monoclinic HfO2, ruthenium dopant on a hafnium site (Ru_Hf), M_tot = 2 μ_B at q = 0, M_tot = 1 μ_B at q = -1
functional: DD-r²SCAN
remark: the host also self-traps holes; such values missed their lab check
vertical PL energy, valence band hole captured by the defect at q = -1: 2.30 eV
vertical hole photoionization energy of the defect in charge state 0: 4.06 eV